When SrAg2Ga6 (space group Immm) is calculated with DFT (r2SCAN), the average net Bader charge per Sr atom is 1.40 e, the average net Bader charge per Ag atom is -0.15 e and the average net Bader charge per Ga atom is -0.18 e.